Computed values

Formula	System	Functional	Result
rock salt GaN with Li on 12.5% of the cation sites and Nb on 12.5% of the cation sites	stress-free, one quasi-random Ga36Li6Nb6N48 cell	r²SCAN+rVV10	ECN(Ga) 5.7; mean bond distance of Ga to its bonded neighbours 2.097 Å; ECN(Nb) 5.2; mean bond distance of Nb to its bonded neighbours 2.066 Å; ECN(Li) 5.8; mean bond distance of Li to its bonded neighbours 2.211 Å
zinc blende GaN with Sc on 33.3% of the cation sites	stress-free, one quasi-random Ga32Sc16N48 cell	r²SCAN+rVV10	ECN(Ga) 4.0; mean bond distance of Ga to its bonded neighbours 1.962 Å; ECN(Sc) 4.0; mean bond distance of Sc to its bonded neighbours 2.074 Å; ECN(N) 3.9; mean bond distance of N to its bonded neighbours 1.992 Å
zinc blende GaN with Ca on 25% of the cation sites and Zr on 25% of the cation sites	stress-free, one quasi-random Ga24Ca12Zr12N48 cell	r²SCAN+rVV10	ECN(Ga) 3.9; mean bond distance of Ga to its bonded neighbours 1.976 Å; ECN(Zr) 3.9; mean bond distance of Zr to its bonded neighbours 2.070 Å; ECN(Ca) 3.9; mean bond distance of Ca to its bonded neighbours 2.297 Å
layered hexagonal GaN alloyed with Sc (41.7% of the cation sublattice), flat layers imposed	stress-free, one quasi-random Ga28Sc20N48 cell	r²SCAN+rVV10	ECN(Ga) 4.2; mean bond distance of Ga to its bonded neighbours 2.014 Å; ECN(Sc) 4.7; mean bond distance of Sc to its bonded neighbours 2.129 Å; ECN(N) 4.4; mean bond distance of N to its bonded neighbours 2.060 Å
GaN, layered hexagonal, buckling suppressed by constraint, cation-site dopants Mg (25%) and Si (25%)	stress-free, one quasi-random Ga24Mg12Si12N48 cell	r²SCAN+rVV10	ECN(Ga) 3.9; mean bond distance of Ga to its bonded neighbours 1.959 Å; ECN(Mg) 4.6; mean bond distance of Mg to its bonded neighbours 2.087 Å; ECN(Si) 3.8; mean bond distance of Si to its bonded neighbours 1.796 Å
layered hexagonal GaN alloyed with Sc (16.7% of the cation sublattice), flat layers imposed	clamped to the wurtzite phase's (0001) plane at -3% biaxial strain, one quasi-random Ga40Sc8N48 cell	r²SCAN+rVV10	ECN(Ga) 3.2; mean bond distance of Ga to its bonded neighbours 1.847 Å; ECN(Sc) 4.0; mean bond distance of Sc to its bonded neighbours 2.056 Å; ECN(N) 3.1; mean bond distance of N to its bonded neighbours 1.869 Å
wurtzite Ga0.75Sc0.25N with Al on 8.33% of the cation sites	stress-free, one quasi-random Ga32Sc12Al4N48 cell	r²SCAN+rVV10	ECN(Ga) 4.0; mean bond distance of Ga to its bonded neighbours 1.955 Å; ECN(Al) 4.0; mean bond distance of Al to its bonded neighbours 1.905 Å; ECN(Sc) 4.0; mean bond distance of Sc to its bonded neighbours 2.075 Å
wurtzite GaN with Li on 8.33% of the cation sites and Ta on 8.33% of the cation sites	stress-free, one quasi-random Ga40Li4Ta4N48 cell	r²SCAN+rVV10	ECN(Ga) 3.8; mean bond distance of Ga to its bonded neighbours 1.939 Å; ECN(Li) 3.7; mean bond distance of Li to its bonded neighbours 2.031 Å; ECN(Ta) 4.0; mean bond distance of Ta to its bonded neighbours 1.958 Å
w-Ga0.75Sc0.25N:Y with Y at 4.17% of cation sites	stress-free, one quasi-random Ga34Sc12Y2N48 cell	r²SCAN+rVV10	ECN(Ga) 4.0; mean bond distance of Ga to its bonded neighbours 1.958 Å; ECN(Sc) 4.0; mean bond distance of Sc to its bonded neighbours 2.081 Å; ECN(Y) 4.0; mean bond distance of Y to its bonded neighbours 2.208 Å
polar orthorhombic (Pca21) HfO2 with Ga on 18.8% of the cation sites and compensating vacancies on 4.69% of the O sites	stress-free, one quasi-random Hf26Ga6O61 cell	r²SCAN+rVV10	ECN(Ga) 4.7; mean bond distance of Ga to its bonded neighbours 1.937 Å; ECN(Hf) 6.4; mean bond distance of Hf to its bonded neighbours 2.115 Å; ECN(O) 3.2; mean bond distance of O to its bonded neighbours 2.082 Å
layered hexagonal (held flat) GaN with Y on 33.3% of the cation sites	stress-free, one quasi-random Ga32Y16N48 cell	r²SCAN+rVV10	ECN(Ga) 3.6; mean bond distance of Ga to its bonded neighbours 1.987 Å; ECN(Y) 4.6; mean bond distance of Y to its bonded neighbours 2.259 Å; ECN(N) 3.5; mean bond distance of N to its bonded neighbours 2.047 Å
Zn-Hf co-doped wurtzite GaN with 16.7% Zn and 16.7% Hf on the cation sites	(0001) film at -2% biaxial strain, one quasi-random Ga32Zn8Hf8N48 cell	r²SCAN+rVV10	ECN(Ga) 3.9; mean bond distance of Ga to its bonded neighbours 1.936 Å; ECN(Zn) 3.9; mean bond distance of Zn to its bonded neighbours 2.014 Å; ECN(Hf) 4.0; mean bond distance of Hf to its bonded neighbours 2.029 Å
cubic zinc-blende GaN with 8.33% of the cations substituted by Ca and 8.33% by Hf	stress-free, one quasi-random Ga40Ca4Hf4N48 cell	r²SCAN+rVV10	ECN(Ga) 4.0; mean bond distance of Ga to its bonded neighbours 1.955 Å; ECN(Hf) 4.0; mean bond distance of Hf to its bonded neighbours 2.039 Å; ECN(Ca) 4.0; mean bond distance of Ca to its bonded neighbours 2.259 Å
layered hexagonal (held flat) GaN with In on 33.3% of the cation sites	clamped to the wurtzite phase's (0001) plane at 0% biaxial strain, one quasi-random Ga32In16N48 cell	r²SCAN+rVV10	ECN(Ga) 3.2; mean bond distance of Ga to its bonded neighbours 1.861 Å; ECN(In) 3.5; mean bond distance of In to its bonded neighbours 2.075 Å; ECN(N) 3.0; mean bond distance of N to its bonded neighbours 1.903 Å
Sr-Ti co-doped wurtzite GaN with 4.17% Sr and 4.17% Ti on the cation sites	stress-free, one quasi-random Ga44Sr2Ti2N48 cell	r²SCAN+rVV10	ECN(Ga) 4.0; mean bond distance of Ga to its bonded neighbours 1.950 Å; ECN(Sr) 4.0; mean bond distance of Sr to its bonded neighbours 2.358 Å; ECN(Ti) 3.9; mean bond distance of Ti to its bonded neighbours 1.927 Å
layered hexagonal Ga0.75Sc0.25N alloyed with In (12.5% of the cation sublattice), flat layers imposed	stress-free, one quasi-random Ga30Sc12In6N48 cell	r²SCAN+rVV10	ECN(Ga) 3.8; mean bond distance of Ga to its bonded neighbours 1.984 Å; ECN(In) 4.6; mean bond distance of In to its bonded neighbours 2.177 Å; ECN(Sc) 4.6; mean bond distance of Sc to its bonded neighbours 2.128 Å
ZrO2 (polar orthorhombic Pca2₁) doped with Ga on 6.25% of the cation sublattice and charge-balanced by vacancies on 1.56% of O sites	(001) film at -2% biaxial strain, one quasi-random Zr30Ga2O63 cell	r²SCAN+rVV10	ECN(Ga) 5.2; mean bond distance of Ga to its bonded neighbours 1.963 Å; ECN(Zr) 6.7; mean bond distance of Zr to its bonded neighbours 2.127 Å; ECN(O) 3.4; mean bond distance of O to its bonded neighbours 2.116 Å
rock salt GaN with Li on 4.17% of the cation sites and Zr on 8.33% of the cation sites	stress-free, one quasi-random Ga42Zr4Li2N48 cell	r²SCAN+rVV10	ECN(Ga) 5.8; mean bond distance of Ga to its bonded neighbours 2.109 Å; ECN(Li) 5.9; mean bond distance of Li to its bonded neighbours 2.232 Å; ECN(Zr) 5.9; mean bond distance of Zr to its bonded neighbours 2.178 Å
planar layered-hexagonal GaN, constrained flat	clamped to the wurtzite phase's (0001) plane at -1% biaxial strain	r²SCAN+rVV10	ECN(Ga) 3.0; mean bond distance of Ga to its bonded neighbours 1.816 Å; ECN(N) 3.0; mean bond distance of N to its bonded neighbours 1.816 Å
wurtzite GaN with Mg on 8.33% of the cation sites and Ti on 8.33% of the cation sites	(0001) film at +2% biaxial strain, one quasi-random Ga40Mg4Ti4N48 cell	r²SCAN+rVV10	ECN(Ga) 4.0; mean bond distance of Ga to its bonded neighbours 1.963 Å; ECN(Mg) 4.0; mean bond distance of Mg to its bonded neighbours 2.072 Å; ECN(Ti) 3.9; mean bond distance of Ti to its bonded neighbours 1.943 Å
w-GaN:B with B at 4.17% of cation sites	(0001) film at +2% biaxial strain, one quasi-random Ga46B2N48 cell	r²SCAN+rVV10	ECN(Ga) 4.0; mean bond distance of Ga to its bonded neighbours 1.961 Å; ECN(B) 4.0; mean bond distance of B to its bonded neighbours 1.673 Å; ECN(N) 3.8; mean bond distance of N to its bonded neighbours 1.935 Å
Hf0.5Zr0.5O2 (polar orthorhombic Pca2₁) doped with Ga on 6.25% of the cation sublattice and charge-balanced by vacancies on 1.56% of O sites	clamped to the polar phase's (111) plane at +1% biaxial strain, in its own lowest orientation, one quasi-random Hf15Zr15Ga2O63 cell	r²SCAN+rVV10	ECN(Ga) 5.0; mean bond distance of Ga to its bonded neighbours 1.973 Å; ECN(Hf) 6.6; mean bond distance of Hf to its bonded neighbours 2.132 Å; ECN(Zr) 6.5; mean bond distance of Zr to its bonded neighbours 2.140 Å
cubic zinc-blende GaN with 16.7% of the cations substituted by Ca and 16.7% by Hf	stress-free, one quasi-random Ga32Ca8Hf8N48 cell	r²SCAN+rVV10	ECN(Ga) 3.9; mean bond distance of Ga to its bonded neighbours 1.964 Å; ECN(Hf) 4.0; mean bond distance of Hf to its bonded neighbours 2.047 Å; ECN(Ca) 4.0; mean bond distance of Ca to its bonded neighbours 2.281 Å
w-GaN:Fe with Fe at 8.33% of cation sites	stress-free, one quasi-random Ga44Fe4N48 cell	r²SCAN+rVV10	ECN(Ga) 4.0; mean bond distance of Ga to its bonded neighbours 1.944 Å; ECN(Fe) 4.0; mean bond distance of Fe to its bonded neighbours 1.964 Å; ECN(N) 4.0; mean bond distance of N to its bonded neighbours 1.946 Å
w-GaN:Gd with Gd at 8.33% of cation sites	(0001) film at -2% biaxial strain, one quasi-random Ga44Gd4N48 cell	r²SCAN+rVV10	ECN(Ga) 4.0; mean bond distance of Ga to its bonded neighbours 1.935 Å; ECN(Gd) 4.0; mean bond distance of Gd to its bonded neighbours 2.208 Å; ECN(N) 3.8; mean bond distance of N to its bonded neighbours 1.943 Å
Hf0.5Zr0.5O2 with the monoclinic P21/c structure, Ga acceptors on 12.5% of the cation sublattice, O-site vacancies (3.12%) providing charge compensation	clamped to the polar phase's (001) plane at +2% biaxial strain, in its own lowest orientation, one quasi-random Hf14Zr14Ga4O62 cell	r²SCAN+rVV10	ECN(Ga) 4.9; mean bond distance of Ga to its bonded neighbours 1.954 Å; ECN(Hf) 6.5; mean bond distance of Hf to its bonded neighbours 2.120 Å; ECN(Zr) 6.3; mean bond distance of Zr to its bonded neighbours 2.125 Å
halite-type Ga0.75Sc0.25N with yttrium replacing 8.33% of the host cations	stress-free, one quasi-random Ga32Sc12Y4N48 cell	r²SCAN+rVV10	ECN(Ga) 5.7; mean bond distance of Ga to its bonded neighbours 2.133 Å; ECN(Sc) 5.9; mean bond distance of Sc to its bonded neighbours 2.206 Å; ECN(Y) 5.9; mean bond distance of Y to its bonded neighbours 2.294 Å
w-GaN:Sc with Sc at 29.2% of cation sites	stress-free, one quasi-random Ga34Sc14N48 cell	r²SCAN+rVV10	ECN(Ga) 4.0; mean bond distance of Ga to its bonded neighbours 1.957 Å; ECN(Sc) 4.0; mean bond distance of Sc to its bonded neighbours 2.076 Å; ECN(N) 3.9; mean bond distance of N to its bonded neighbours 1.984 Å
layered hexagonal (held flat) GaN with Y on 33.3% of the cation sites	clamped to the wurtzite phase's (0001) plane at -2% biaxial strain, one quasi-random Ga32Y16N48 cell	r²SCAN+rVV10	ECN(Ga) 3.2; mean bond distance of Ga to its bonded neighbours 1.872 Å; ECN(Y) 4.1; mean bond distance of Y to its bonded neighbours 2.213 Å; ECN(N) 2.8; mean bond distance of N to its bonded neighbours 1.919 Å
wurtzite GaN with Ca on 12.5% of the cation sites and Sn on 12.5% of the cation sites	stress-free, one quasi-random Ga36Ca6Sn6N48 cell	r²SCAN+rVV10	ECN(Ga) 3.9; mean bond distance of Ga to its bonded neighbours 1.955 Å; ECN(Sn) 4.0; mean bond distance of Sn to its bonded neighbours 2.064 Å; ECN(Ca) 4.0; mean bond distance of Ca to its bonded neighbours 2.265 Å
zinc-blende-type GaN alloyed with Gd at a cation fraction of 33.3%	stress-free, one quasi-random Ga32Gd16N48 cell	r²SCAN+rVV10	ECN(Ga) 4.0; mean bond distance of Ga to its bonded neighbours 1.974 Å; ECN(Gd) 4.0; mean bond distance of Gd to its bonded neighbours 2.257 Å; ECN(N) 3.5; mean bond distance of N to its bonded neighbours 2.022 Å
t-phase ZrO2 (P42/nmc) doped with 3.12% Ga (cation-site basis) and 1.56% F (anion-site basis)	stress-free, one quasi-random Zr31GaO63F cell	r²SCAN+rVV10	ECN(Ga) 4.0; mean bond distance of Ga to its bonded neighbours 1.889 Å; ECN(Zr) 6.5; mean bond distance of Zr to its bonded neighbours 2.149 Å; ECN(O) 3.2; mean bond distance of O to its bonded neighbours 2.138 Å